First-principles data

Q: What does rev-vdW-DF2 give for the reaction Co(iPr-dad)2* → Co(iPr-dad)* + iPr-dad* on Si-terminated CoSi2(111) (iPr-dad: 1,4-diisopropyl-1,4-diazabutadiene) (remark: DFT didn't follow the whole path)?
A: The TS Co···N distance (bond cleavage) is 2.94 Å, the abs(ν$_{imag}$) at the TS, rigid slab is 70 cm-1, the q$_{Bader}$(ads) at the TS is 0.35 e and the ZPVE correction to the forward barrier height is -0.07 eV.